Formula & Space group & System & Method & Remark & Result \\
\hline
an isolated pair of neutral Al and Br atoms & - & lowest electronic state found, classical scattering by the repulsive part of the potential, by centre-of-mass energy & scalar-relativistic Hartree-Fock & not checked against measurements & MTCS at 100 eV 3.56 Å²; MTCS at 300 eV 1.98 Å²; MTCS at 1000 eV 0.981 Å²; MTCS at 3000 eV 0.447 Å² \\
amorphous In-Ga-Zn-O (In:Ga:Zn = 3:2:1) & - & O atom (neighbours Ga at 1.85 Å (which has 3 O), Zn at 1.92 Å (4 O), In at 2.13 Å (5 O); 3.26 Å from the defect) at an O vacancy holding two H (charge +1; as H2; the missing O was bonded to 2 In, 1 Ga and 1 Zn; nearest metals Ga at 2.0 Å, Zn at 2.6 Å, In at 2.8 Å, In at 3.1 Å and In at 3.6 Å) & HSE06 on r2SCAN geometries & not checked against measurements; a learned potential made the glass; it may ionize in a larger cell; this form is never the stable one in HSE06 & ¹⁷O Fermi contact term -100 MHz; ¹⁷O hyperfine coupling Axx (smallest-magnitude principal value) -89.0 MHz; principal value of A(¹⁷O) with the second-largest magnitude -89.0 MHz; largest-magnitude ¹⁷O A-tensor principal component -121 MHz \\
dissociation of adsorbed AlHCl2 into AlHCl* and Cl* on Al-terminated RuAl(100) & - & - & harmonic transition-state theory on optB88-vdW//rev-vdW-DF2 & the same calculation in rev-vdW-DF2 missed its lab check on barriers & log10 kf(200 °C) in s⁻¹ 7.0; log10 kf(300 °C) in s⁻¹ 8.0; log10 kf(400 °C) in s⁻¹ 8.8; log10 of the reverse reaction rate per site in s⁻¹ at unit coverages and 300 °C 10.0; log10 of the reactive uptake coefficient per gas-surface collision at T = 300 °C 0.0 \\
gas-phase reaction BiH2Ph → BiH2 + Ph & - & - & a collision-limit estimate on ωB97M-V//PBE0-D3(BJ) & not checked against measurements & upper-limit estimate of log10(k∞ / s⁻¹) at T = 200 °C -8.7; upper-limit estimate of log10(k∞ / s⁻¹) at T = 300 °C -4.1; upper-limit estimate of log10(k∞ / s⁻¹) at T = 400 °C -0.8 \\
gas-phase reaction SiH3(OtBu) → SiH2 + tBuOH & - & - & CCSD(T)//PBE0-D3(BJ) & not checked against measurements & enthalpy of activation at 298 K (one step) 316.8 kJ mol⁻¹ \\
Ti3SiC2 (titanium silicon carbide) & P63/mmc, hexagonal & - & r2SCAN + Boltzmann transport & this method missed its lab check & phonon-limited electrical resistivity along a at 673 K 44.4 uOhm cm; phonon-limited electrical resistivity along c at 673 K 60.0 uOhm cm; phonon-limited electrical resistivity at 673 K, averaged over directions 48.6 uOhm cm \\
bare Mo(110) & - & H2 adsorbed, 1.12 nm² cell & r2SCAN+rVV10 & - & adsorption energy of the intact molecule, negative when bound -0.50 eV \\
heavily In-doped 4H-SiC (P6_3mc) with 2.08% substitution on the Si sublattice (1.0×10²¹ cm⁻³) & - & periodic neutral impurity centers of 3m symmetry, hexagonal site with a first shell of 4 C, pristine r2SCAN lattice vectors, non-SOC calculation & TASK on r2SCAN geometries & not checked against measurements; another form is close in energy, and other methods may prefer it; the mass is rough, as the band is strongly mixed & doped-to-undoped band velocity ratio at the Fermi surface, corrected for supercell band folding 0.74 \\
clean W(110) & - & reaction Mo(NtBu)2(NMe2)2 → Mo(NtBu)2(NMe2)* + NMe2* (Mo(NtBu)2(NMe2)2 = bis(tert-butylimido)bis(dimethylamido)molybdenum) at a full inhibitor layer of 3-hexyne (bound by hexyne → C6H9* + ½ H2; 3.4 per nm²), less one molecule per cell,, A = 1.48 nm² per cell & r2SCAN+rVV10 & not checked against measurements; a higher saddle may lie on the way; the inhibitors move aside, over an unknown barrier & ΔE‡ relative to the separated reactants 3.14 eV; activation barrier relative to the adsorbed state 4.08 eV; ΔETS = ETS(with inhibitor) − ETS(without inhibitor), best site on each surface 8.58 eV \\
InGaZnO4 (amorphous, low density, 5.24 g/cm³) & - & O atom (bonded to 1 In, 2 Ga and 1 Zn; 3.48 Å from the defect) at interstitial H (charge +1; as a hydroxyl; nearest metals Ga at 2.4 Å, Zn at 2.5 Å, In at 2.9 Å, Zn at 2.9 Å and Zn at 3.0 Å) & LAK on r2SCAN geometries & such values missed their lab check; a learned potential made the glass; includes a lasting rearrangement of the glass & C_Q(¹⁷O) 2.53 MHz \\
B20 CoSi(001) / 4 atomic planes of hcp Ru(0001) / B20 CoSi(001) junction & - & bottom-to-top order, 5:15:5 commensurate interface supercell (surface cells per layer), max. strain 1.7%, layer-to-layer twist of close-packed rows 3°, then 3° & PBEsol + Landauer transport & the same calculation in r2SCAN missed its lab check on sharp joins of pure metals; an idealized interface; sensitive to the cell, as the crystal has few channels; its magnetic state is unsure & spin-up resistance-area product 60.5 fΩ m²; AR_↓ 60.4 fΩ m² \\
SiCl2OCH(CH2N(CH3)2)(CH3) adsorbed on the mixed Ni/Si-terminated NiSi(111) surface & - & - & optB88-vdW//rev-vdW-DF2 & the same calculation in rev-vdW-DF2 missed its lab check & formation energy (against CH4(g), NH3(g), H2O(g), SiH4(g), HCl(g) and H2(g)) -0.13 eV \\
clean Ru(0001) & - & bis(ethylcyclopentadienyl)ruthenium adsorbed on a full inhibitor layer of 2,2,6,6-tetramethyl-3,5-heptanedione (enol) (bound by Hthd → C11H19O2* + ½ H2; 1.9 per nm²), less one molecule per cell,, A = 1.57 nm² per cell & transition-state theory on optB88-vdW//r2SCAN+rVV10 & not checked against measurements; the inhibitors move aside, over an unknown barrier; with estimated vibrations & Arrhenius E_des for intact molecular desorption at 250 °C 1.50 eV; log10[k_des,mol (s⁻¹)] at 150 °C 0.5; log10[k_des,mol (s⁻¹)] at 250 °C 4.0; log10[k_des,mol (s⁻¹)] at 350 °C 6.3 \\
second transition state in the aqueous cleavage of the Si-N bond of SiF3-NHSiH3 (a cluster model of silicon nitride) by acid hydrolysis with H3O⁺ & - & 3 further explicit waters, etchant at 1 mol/L, associative path; at this point: 2 H transfers & B3LYP-D4/C-PCM & - & Si-N bond distance (bond to the leaving group) 1.772 Å; magnitude of the imaginary wavenumber 914 cm-1 \\
amorphous In-Ga-Zn oxide (In:Ga:Zn = 4:2:3) & - & Zn atom (bonded to 4 O; 2.45 Å from the defect) at interstitial H (charge -1; as a hydroxyl; nearest metals Zn at 2.5 Å, In at 2.5 Å, In at 2.5 Å, In at 2.7 Å and Zn at 2.9 Å) & r2SCAN meta-GGA & not checked against measurements; a learned potential made the glass; it may ionize in a larger cell; metals trap two of the electrons, and in HSE06 such forms are almost never as stable as charge +1; without the cell's charged background, about 0.2 eV higher per unit of positive charge; with the core hole its sign may differ & ΔEB(Zn 1s, initial state) with respect to the pristine-film Zn average 0.04 eV; initial-state Zn 1s core-level binding energy shift relative to the same atom in the defect-free structure -0.18 eV \\
Fd-3m Ge with [B_Ge] = 1.4×10²¹ cm⁻³ (3.12% of lattice sites) & - & periodic neutral impurities, r2SCAN lattice of the undoped host, spin-orbit coupling neglected, conduction band minimum taken at the L point & HSE06 on r2SCAN geometries & not checked against measurements; the band edge that is followed isn't the host's outermost in this method & computed band gap of the pristine host 0.733 eV \\
reaction Ir(MeCp)(cod)* → Ir(cod)* + (MeCp)* on Ir(211) & - & cod: 1,5-cyclooctadiene & harmonic transition-state theory on optB88-vdW//rev-vdW-DF2 & the same calculation in rev-vdW-DF2 missed its lab check on barriers & log10 kf(200 °C) in s⁻¹ 9.3; log10 kf(300 °C) in s⁻¹ 9.9; log10 kf(400 °C) in s⁻¹ 10.4; log10 of the reverse reaction rate per site in s⁻¹ at unit coverages and 300 °C -4.8; log10 of the reactive uptake coefficient per gas-surface collision at T = 300 °C 0.0 \\
monoclinic hafnia & - & potassium interstitial & DD-RSH-CAM & this charge state isn't settled & shortest K–O bond length, q = -1 2.22 Å \\
surface-fluorinated wurtzite ZnO(0001) bearing 5.6 × 10¹⁴ bridging F/cm², after adsorption of 7.4 × 10¹⁴ HF molecules/cm² & - & surface area of 1.08 nm² per cell & r2SCAN+rVV10 & a rebuilt layer, which a real surface needn't reach; from a provisional projection; the polar slab has an unscreened field & ICOHP_avg(F–Zn) for introduced F bound to 4 Zn (the highest of them more than 0.6 Å above that F) -0.89 eV; average F-Zn bond order (ICOBI) for added F bonded to 4 Zn (at least one of them more than 0.6 Å above the F) 0.09 \\
zinc-blende GeSi & F-43m & interstitial Pt & HSE06 hybrid DFT & this charge state isn't settled & shortest Pt–Si bond length, q = +2 2.37 Å; shortest Pt–Si bond length, q = 0 2.38 Å \\
the reaction Ru(tmm)(CO)3(g) → Ru(s) + 4 C(s) + 3/2 CO2(g) + 3/2 CH4(g) & - & tmm: trimethylenemethane & rev-vdW-DF2 & this method missed its lab check, putting depositions too far uphill & electronic energy of reaction -3.36 eV; Gibbs free energy of reaction at 200 °C and 1 bar partial pressure of each gas -4.34 eV; Gibbs free energy of reaction at 300 °C and 1 bar partial pressure of each gas -4.53 eV; Gibbs free energy of reaction at 400 °C and 1 bar partial pressure of each gas -4.72 eV \\
YNi4Si & Cmmm & with the a axis shorter than b & r2SCAN meta-GGA & not checked against measurements & electron-phonon interaction constant lambda 0.267; electron–phonon transport coupling parameter λtr for current along a 0.265; b-axis transport EPC constant 0.279; transport electron-phonon coupling strength λtr for current along c 0.258; ω_log 20.8 meV \\
oxygen vacancy (V_O) close to the interface between amorphous HfO2 and amorphous SiO2 & - & 5.5 Å into the amorphous HfO2 from interface 1, total charge +2, reaction: H in the O vacancy + H on a nearby anion → the vacancy + H2 & HSE06 + transition-state theory with a kT/h prefactor & one path at one site in one model; not checked against measurements & log10(k_forward [s⁻¹]), ZPE included, at 125 °C 1.0; log10(k_forward [s⁻¹]), ZPE included, at 400 °C 6.1 \\
amorphous Si3N4 film surface with NH2 and NH site densities of 4.3 and 4.3 nm⁻², respectively & - & reaction N-H* + Ru(EtCp)2 → N-Ru(EtCp)* + EtCpH (Ru(EtCp)2 = bis(ethylcyclopentadienyl)ruthenium) at a full inhibitor layer of acetic acid (bound by AcOH + NH2* → C2H3O2* + NH3; 4.3 per nm²), A = 1.16 nm² per cell & r2SCAN+rVV10 & a spectator ligand has slipped on or left its metal; one patch of a glass that a learned potential made; the slab has a lower form & q_Bader of the reacting N atom at the transition state -1.96 e; q_Bader of the reacting H atom at the transition state 0.14 e; q_Bader of the reacting Ru atom at the transition state 0.79 e; q_Bader of the reacting C atom at the transition state -0.13 e \\
O-site N dopant in amorphous InGaZnO (In/Ga/Zn = 5/1/6) & - & originally fourfold-coordinated O site, 2.02 Å to Zn, 2.14 Å to In, 2.24 Å to Zn, 2.36 Å to In & HSE06 (relaxed in HSE06) & a learned potential made the glass; not checked against measurements, and a related check on crystals missed; one site in one model & energy of the oxygen vacancy filling reaction with half a molecule of N2 (defect charge 0 unfilled and -1 filled, Fermi level at the conduction band minimum, negative if favoured) 1.29 eV; energy of the oxygen vacancy filling reaction with half a molecule of N2 (defect charge +2 unfilled and -1 filled, Fermi level at the conduction band minimum, negative if favoured) 1.44 eV \\
O-site F dopant in amorphous InGaZnO (In/Ga/Zn = 2/1/2) & - & O site, defect-free cell: d(O–Ga) = 1.94 Å, d(O–Zn) = 1.98, 1.99 Å, d(O–In) = 2.22 Å & HSE06 (relaxed in HSE06) & a learned potential made the glass; not checked against measurements; one site in one model & (+1/-1) transition level below the conduction band -1.05 eV \\
a shorted capacitor of wurtzite Al0.67Sc0.33N (0001) between Ir(110) electrodes & - & 8 cation planes thick, ordered alloy with zigzag chains of the rarer cation, fcc Ir strained to fit the film, abrupt single-domain model, at the interface that the polarization points away from & r2SCAN+rVV10 & not checked against measurements & interfacial N–Ir contact density (N in the film, Ir in the electrode) 9.6 per nm²; length of the shortest contact between nitrogen in the film and iridium in the electrode 2.01 Å; mean separation of film N and electrode Ir atoms in contact across the interface 2.09 Å; interfacial Sc–Ir contact density (Sc in the film, Ir in the electrode) 10.9 per nm²; length of the shortest contact between scandium in the film and iridium in the electrode 2.72 Å; mean separation of film Sc and electrode Ir atoms in contact across the interface 3.13 Å \\
wurtzite AlN co-doped with Ga (8.33% of cation sites) and Y (8.33% of cation sites) & - & σ = 0, monodomain, single SQS configuration, Al40Ga4Y4N48 & r2SCAN+rVV10 & not checked against measurements & piezoelectric stress coefficient e33 1.56 C/m²; piezoelectric stress coefficient e31 -0.60 C/m²; piezoelectric stress coefficient e15 -0.38 C/m²; piezoelectric stress constant e31,f of a clamped thin film -1.14 C/m² \\
2H-MoSe2 (P63/mmc) containing 2.0×10²¹ cm⁻³ substitutional P_Se defects (6.25% of Se sites) & - & layered bulk, neutral dopants in a periodic supercell, undoped r2SCAN+rVV10 lattice parameters, without SOC & LAK on r2SCAN+rVV10 geometries & not checked against measurements & εv − εF for the undoped host with a jellium background at matched hole concentration 0.471 eV \\
Ni (nickel) & - & vacancy & DFT (PBEsol) & the same calculation in RPBE missed its lab check & trace of the relaxation volume tensor -3.8 Å^3; slope of the defect formation energy versus biaxial strain in the (111) plane (tensile positive) 76 meV/%; strain derivative of the defect formation energy under uniaxial tension along [100] 15 meV/% \\
Ca–Tc pair (neutral atoms, isolated) & - & zero of energy at infinitely separated atoms, lowest electronic state obtained & scalar-relativistic LDA & not checked against measurements & pair potential V(r) at r = 0.25 Å 9035.9 eV; pair potential V(r) at r = 0.3 Å 5999.2 eV; pair potential V(r) at r = 0.35 Å 4104.7 eV; pair potential V(r) at r = 0.4 Å 2841.8 eV; pair potential V(r) at r = 0.45 Å 2036.7 eV; pair potential V(r) at r = 0.5 Å 1500.1 eV \\
AlN (aluminum nitride) & - & complex of a boron dopant on an aluminum site and a nitrogen vacancy, charge +1, atom: Al with 3 N at 1.88 to 1.90 Å, 1.9 Å from the defect & HSE06 ΔSCF on r2SCAN geometries & such values missed their lab check, which had only other elements & Al 2p core-level shift (CLS) referenced to the ideal bulk crystal 0.42 eV \\